DFT results

## monoclinic ordered In0.75Al0.25P0.5Sb0.25As0.25 in Cm
r2SCAN results
theoretical density: 4.824 g/cm^3
average nearest-neighbor distance: 2.517 angstrom
a-axis length: 8.522 angstrom
unit-cell edge length b: 8.462 angstrom
unit-cell parameter c: 6.016 angstrom
lattice parameter β (conventional cell): 90.31 °

## orthorhombic Cu2SiSe3 in Cmc21
HSE06 results
theoretical density: 5.163 g/cm^3
average nearest-neighbor distance: 2.314 angstrom
a-axis length: 11.63 angstrom
unit-cell edge length b: 6.771 angstrom
unit-cell parameter c: 6.403 angstrom
mean bond length at the Se site for 4-fold coordination: 2.393 angstrom
experimental value: Cu2SiSe3 (β, monoclinic, Cc): density 5.15 g/cm³

## Ti2Nb2Mo5 in Immm
r2SCAN results
theoretical density: 8.648 g/cm^3
average nearest-neighbor distance: 2.718 angstrom
a-axis length: 3.184 angstrom
unit-cell edge length b: 9.570 angstrom
unit-cell parameter c: 9.595 angstrom
mean bond length at the Nb site for 14-fold coordination: 2.969 angstrom

## Ba5BiSbO2 in Cm
HSE06 results
theoretical density: 5.591 g/cm^3
average nearest-neighbor distance: 2.744 angstrom
a-axis length: 14.32 angstrom
unit-cell edge length b: 5.604 angstrom
unit-cell parameter c: 8.089 angstrom
lattice parameter β (conventional cell): 106.2 °

## hexagonal Zr3Nb3Sn2Pb in P-62m
r2SCAN results
theoretical density: 8.548 g/cm^3
average nearest-neighbor distance: 2.883 angstrom
a-axis length: 7.671 angstrom
unit-cell parameter c: 3.801 angstrom
mean bond length at the Nb site for 4-fold coordination: 2.820 angstrom

## CrFePd5Pt in Amm2
r2SCAN results
theoretical density: 11.86 g/cm^3
average nearest-neighbor distance: 2.712 angstrom
a-axis length: 3.885 angstrom
unit-cell edge length b: 7.764 angstrom
unit-cell parameter c: 7.750 angstrom
mean bond length at the Pt site for 12-fold coordination: 2.742 angstrom

## monoclinic ordered Al1.5Ga0.5S3 in Cm
r2SCAN results
theoretical density: 2.369 g/cm^3
average nearest-neighbor distance: 2.233 angstrom
a-axis length: 12.54 angstrom
unit-cell edge length b: 6.733 angstrom
unit-cell parameter c: 6.750 angstrom
lattice parameter β (conventional cell): 122.5 °

## monoclinic ordered Ge3Sn1.5Si0.5C3 in Pm
r2SCAN results
theoretical density: 5.925 g/cm^3
average nearest-neighbor distance: 2.072 angstrom
a-axis length: 6.060 angstrom
unit-cell edge length b: 7.119 angstrom
unit-cell parameter c: 6.135 angstrom
lattice parameter β (conventional cell): 109.1 °

## ZnCd3Te4 in P-43m
r2SCAN results
theoretical density: 5.662 g/cm^3
average nearest-neighbor distance: 2.732 angstrom
a-axis length: 6.446 angstrom
mean bond length at the Cd site for 4-fold coordination: 2.833 angstrom

## orthorhombic Zr4RuRh3 in Amm2
r2SCAN results
theoretical density: 8.980 g/cm^3
average nearest-neighbor distance: 2.712 angstrom
a-axis length: 4.423 angstrom
unit-cell edge length b: 3.299 angstrom
unit-cell parameter c: 19.63 angstrom
mean bond length at the Rh site for 11-fold coordination: 2.927 angstrom

## HfZn3Al2Ga in C2/m
r2SCAN results
theoretical density: 6.647 g/cm^3
average nearest-neighbor distance: 2.760 angstrom
a-axis length: 9.638 angstrom
unit-cell edge length b: 5.516 angstrom
unit-cell parameter c: 5.661 angstrom
lattice parameter β (conventional cell): 124.2 °

## triclinic Y6PbGe3Si4 in P1
r2SCAN results
theoretical density: 5.731 g/cm^3
average nearest-neighbor distance: 2.654 angstrom
a-axis length: 5.805 angstrom
unit-cell edge length b: 7.467 angstrom
unit-cell parameter c: 8.266 angstrom
mean bond length at the Ge site for 9-fold coordination: 3.028 angstrom

## tetragonal ordered ScTa0.5Nb0.5Pd6 in I4/mmm
r2SCAN results
theoretical density: 10.99 g/cm^3
average nearest-neighbor distance: 2.766 angstrom
a-axis length: 5.587 angstrom
unit-cell parameter c: 15.88 angstrom
mean bond length at the Nb site for 12-fold coordination: 2.772 angstrom
mean bond length at the Ta site for 12-fold coordination: 2.768 angstrom

## Hg2Zn3Cd5S4Se6 in Cm
r2SCAN results
theoretical density: 5.697 g/cm^3
average nearest-neighbor distance: 2.498 angstrom
a-axis length: 34.14 angstrom
unit-cell edge length b: 4.156 angstrom
unit-cell parameter c: 7.251 angstrom
lattice parameter β (conventional cell): 93.61 °

## orthorhombic Fe9Mo3Co2 in Amm2
r2SCAN results
remark: doubtful
theoretical density: 8.666 g/cm^3
average nearest-neighbor distance: 2.510 angstrom
a-axis length: 4.137 angstrom
unit-cell edge length b: 4.137 angstrom
unit-cell parameter c: 20.34 angstrom
mean bond length at the Fe site for 8-fold coordination: 2.524 angstrom

## triclinic BaGe7As10P2 in P-1
r2SCAN results
theoretical density: 5.024 g/cm^3
average nearest-neighbor distance: 2.448 angstrom
a-axis length: 8.219 angstrom
unit-cell edge length b: 8.259 angstrom
unit-cell parameter c: 8.273 angstrom
mean bond length at the P site for 3-fold coordination: 2.403 angstrom

## Al3GaSb2As2 in Amm2
HSE06 results
theoretical density: 4.136 g/cm^3
average nearest-neighbor distance: 2.517 angstrom
a-axis length: 4.194 angstrom
unit-cell edge length b: 10.42 angstrom
unit-cell parameter c: 9.997 angstrom
mean bond length at the Al site for 4-fold coordination: 2.562 angstrom

## Pb6Sn2Te5S3 in Cm
r2SCAN results
theoretical density: 7.130 g/cm^3
average nearest-neighbor distance: 2.925 angstrom
a-axis length: 29.21 angstrom
unit-cell edge length b: 4.440 angstrom
unit-cell parameter c: 7.983 angstrom
lattice parameter β (conventional cell): 94.82 °

## Y4Ag4SeS3Te4 in Cm
r2SCAN results
theoretical density: 5.844 g/cm^3
average nearest-neighbor distance: 2.772 angstrom
a-axis length: 23.62 angstrom
unit-cell edge length b: 4.534 angstrom
unit-cell parameter c: 7.864 angstrom
lattice parameter β (conventional cell): 96.34 °

## hexagonal Y6NiSiGe in P-6
r2SCAN results
theoretical density: 5.121 g/cm^3
average nearest-neighbor distance: 3.005 angstrom
a-axis length: 7.834 angstrom
unit-cell parameter c: 4.227 angstrom
mean bond length at the Si site for 9-fold coordination: 3.096 angstrom
mean bond length at the Ge site for 9-fold coordination: 3.129 angstrom

## triclinic CdPbHg2Zn2S6 in P1
r2SCAN results
theoretical density: 6.577 g/cm^3
average nearest-neighbor distance: 2.445 angstrom
a-axis length: 4.208 angstrom
unit-cell edge length b: 6.561 angstrom
unit-cell parameter c: 10.21 angstrom
mean bond length at the Cd site for 4-fold coordination: 2.664 angstrom

## monoclinic ordered Ta0.25Nb0.75CrB2 in Cm
r2SCAN results
theoretical density: 7.929 g/cm^3
average nearest-neighbor distance: 2.039 angstrom
a-axis length: 8.894 angstrom
unit-cell edge length b: 6.065 angstrom
unit-cell parameter c: 6.272 angstrom
lattice parameter β (conventional cell): 111.0 °

## rhombohedral Hf4TeS3H4Br4 in R3m
HSE06+D3 results
theoretical density: 6.954 g/cm^3
average nearest-neighbor distance: 2.344 angstrom
a-axis length: 7.050 angstrom
unit-cell parameter c: 20.99 angstrom
mean bond length at the S site for 6-fold coordination: 2.583 angstrom
mean bond length at the Te site for 6-fold coordination: 2.855 angstrom

## orthorhombic BeSiAs2 in Pmn21
r2SCAN results
theoretical density: 4.071 g/cm^3
average nearest-neighbor distance: 2.272 angstrom
a-axis length: 3.788 angstrom
unit-cell edge length b: 7.557 angstrom
unit-cell parameter c: 5.327 angstrom
mean bond length at the As site for 4-fold coordination: 2.318 angstrom

## ZnPbSe2 in P4/mmm
r2SCAN results
theoretical density: 7.274 g/cm^3
average nearest-neighbor distance: 2.898 angstrom
mean bond length at the Pb site for 6-fold coordination: 2.907 angstrom
mean bond length at the Zn site for 6-fold coordination: 2.907 angstrom

## tetragonal Tl2MnBr2Cl4 in I4/mmm
PBEsol results
theoretical density: 5.518 g/cm^3
average nearest-neighbor distance: 2.546 angstrom
a-axis length: 6.837 angstrom
unit-cell parameter c: 9.855 angstrom
mean nearest-neighbor distance dNN(Br): 2.429 angstrom
mean nearest-neighbor distance dNN(Cl): 2.244 angstrom

## triclinic ZrO2I2 in P-1
HSE06+D3 results
theoretical density: 4.507 g/cm^3
average nearest-neighbor distance: 2.184 angstrom
a-axis length: 6.667 angstrom
unit-cell edge length b: 6.781 angstrom
unit-cell parameter c: 7.368 angstrom
mean nearest-neighbor distance dNN(O): 1.459 angstrom

## Sr2Pd5AuGa2 in P4mm
r2SCAN results
theoretical density: 8.640 g/cm^3
average nearest-neighbor distance: 2.607 angstrom
a-axis length: 6.062 angstrom
unit-cell parameter c: 5.458 angstrom
mean nearest-neighbor distance dNN(Au): 2.475 angstrom
mean nearest-neighbor distance dNN(Pd): 2.476 angstrom

## monoclinic Ga2SeSTe in Cc
r2SCAN results
theoretical density: 4.574 g/cm^3
average nearest-neighbor distance: 2.387 angstrom
a-axis length: 10.24 angstrom
unit-cell edge length b: 10.20 angstrom
unit-cell parameter c: 7.207 angstrom
lattice parameter β (conventional cell): 133.2 °

## monoclinic SnIr2O6 in C2/m
r2SCAN+D3(BJ) results
theoretical density: 9.058 g/cm^3
average nearest-neighbor distance: 2.024 angstrom
a-axis length: 12.32 angstrom
unit-cell edge length b: 3.174 angstrom
unit-cell parameter c: 5.619 angstrom
lattice parameter β (conventional cell): 91.56 °

## Np2TaRh9 in P-3m1
PBEsol results
theoretical density: 14.54 g/cm^3
average nearest-neighbor distance: 2.753 angstrom
a-axis length: 5.536 angstrom
unit-cell parameter c: 6.805 angstrom
mean bond length at the Np site for 12-fold coordination: 2.778 angstrom
mean bond length at the Ta site for 12-fold coordination: 2.759 angstrom

## monoclinic CoNi4Cu2 in C2/m
PBEsol results
theoretical density: 9.396 g/cm^3
average nearest-neighbor distance: 2.439 angstrom
a-axis length: 10.73 angstrom
unit-cell edge length b: 2.467 angstrom
unit-cell parameter c: 6.055 angstrom
lattice parameter β (conventional cell): 111.9 °